Calculated properties

[GGA-PBEsol] SiO2(101) (α-cristobalite, 4.9 single silanols/nm²), band of the O-H stretch of weakly hydrogen-bonded OH bonded to Si (the higher in wavenumber of 2 such; one mode per cell) at the reacting site after the step O-SiMe3* + BCl3 → O-BCl2* + SiMe3Cl (earlier: SiMe3(NMe2) binds at O-H and loses NMe2 as HNMe2), supercell cross-section 1.6 nm² (remark: not checked against measurements; the product may have lower forms; rough, from few k-points): infrared intensity (per cell, summed over both in-plane directions) = 160 km/mol
[GGA-PBEsol] otherwise clean Si(111)-2×2 with adatoms, band of the Si-Cl stretch of Cl bonded to Si (mixed with the motion of the slab's own bonds; one mode per cell) at the reacting site before the step Cl* + H* → HCl(g) (at an adatom and the nearest rest atom (Si-Cl and Ge-H)), 1.5 nm² cell (remark: not checked against measurements; rough, from few k-points): infrared intensity (per cell, summed over both in-plane directions) = 0.5 km/mol